RPBE gives a single Y atom adsorbed on clean TiN(111) with Ti as the outermost layer (remark: the same calculation in r2SCAN+rVV10 missed its lab check on barriers; the program warned about an electronic state; the slab's magnetism may be an artefact) a hopping diffusion barrier in the easiest direction of 0.062 eV.

DFT (PBEsol) gives an isolated Ti adatom on strained Mo(110) (in-plane εxx = εyy = −1.5%) (remark: not checked against measurements) a hopping diffusion barrier in the easiest direction of 0.305 eV.

DFT (PBEsol) gives a single Ru adatom on Pt(111) with a quarter monolayer of S (remark: not checked against measurements; the added element's arrangement is assumed) a hopping diffusion barrier in the easiest direction of 0.739 eV.

RPBE gives an isolated W adatom on Cu(111) with 25% Ni in the top layer (remark: not checked against measurements; the added element's arrangement is assumed) a hopping diffusion barrier in the easiest direction of 0.706 eV and a barrier for exchange with a surface atom of 0.770 eV.

DFT (PBEsol) gives an isolated Ni adatom on strained Ag(111) (in-plane εxx = εyy = −1.5%) (remark: not checked against measurements) a hopping diffusion barrier in the easiest direction of 0.068 eV.

DFT (PBEsol) predicts that a single palladium adatom supported on monolayer PtS2 in the 1T phase (remark: the same calculation in r2SCAN+rVV10 missed its lab check on barriers) has a hopping diffusion barrier in the easiest direction of 0.108 eV.

DFT (PBEsol) predicts that a single B adatom on Rh(110) (remark: the same calculation in r2SCAN+rVV10 missed its lab check on barriers) has a hopping diffusion barrier in the easiest direction of 0.395 eV and a hopping diffusion barrier in the second easiest direction of 1.392 eV.

DFT (PBEsol) predicts that a S monomer on Ru(10-10) (remark: the same calculation in r2SCAN+rVV10 missed its lab check on barriers) has a hopping diffusion barrier in the easiest direction of 0.592 eV and a hopping diffusion barrier in the second easiest direction of 0.775 eV.